Calculations on Sc2WC2N [P63/mmc] with DFT-r2SCAN yield an incompressibility of 252 GPa.

With DFT-r2SCAN, we obtain for MgIn [Fd-3m] an incompressibility of 46 GPa.

With DFT-r2SCAN, we obtain for ScBe2C2 [P-3m1] an incompressibility of 184 GPa.

With DFT-r2SCAN, we obtain for SrPt4P6 [C2/c] an incompressibility of 154 GPa.

With r2SCAN+U, we obtain for Hf3V4O16 [P-1] (no spin) an incompressibility of 108 GPa.

Calculations on MnCu7 [C2/m] with DFT-r2SCAN yield an incompressibility of 150 GPa.

With DFT-r2SCAN, we obtain for Nb4MoBe2Si [I4/mcm] an incompressibility of 195 GPa.

With DFT-r2SCAN, we obtain for Hf2Ti3GeO12 [Cmm2] an incompressibility of 232 GPa.